Simulation summary

crystal & system & theory & remark & T$_{max}$ of the ALD window (temperature scan from 50 to 400 °C) [°C] \\
\hline
thermal ALD of Ru on Ru(0001) from Ru(PhEt)(chd), then O2, then CH3OH & doses: 10 Pa for 2 s then 100 Pa for 10 s then 100 Pa for 10 s, with 5 s purges, PhEt: ethylbenzene, chd: 1,3-cyclohexadiene & a mean-field microkinetic model on optB88-vdW//rev-vdW-DF2 (worse than guessing on published processes) & this model missed its lab check; the model has no sink for the precursor's carbon, so any that stays limits growth; no sign that the precursor is stable & 400 \\
thermal ALD of iridium on Ir(211) from cyclopentadienylbis(ethylene)iridium(I) with consecutive O$_{2}$ and H$_{2}$ pulses & doses: 10 Pa for 2 s then 100 Pa for 10 s then 100 Pa for 10 s, with 5 s purges & a mean-field microkinetic model on optB88-vdW//rev-vdW-DF2 (worse than guessing on published processes) & this model missed its lab check; every site acts as a step edge in the model; the precursor already loosens a ligand as it lands; the model has no sink for the precursor's carbon, so any that stays limits growth; no sign that the precursor is stable; near this end, the outcome rests on a by-product's vapour pressure, which is very unsure & 400 \\
three-step thermal Rh ALD on Rh(111) (Rh(acac)(COD) → HI → H$_{2}$) & doses: 10 Pa for 2 s then 100 Pa for 10 s then 100 Pa for 10 s, with 5 s purges, acac: acetylacetonate, cod: 1,5-cyclooctadiene & a mean-field microkinetic model on rev-vdW-DF2 (worse than guessing on published processes) & this model missed its lab check; the model has no sink for the precursor's carbon, so any that stays limits growth; no sign that the precursor is stable; the precursor may go on decomposing, so the real window may end far lower; the film may be impure; by-products leave only because the model's crowding weakens their binding & 400 \\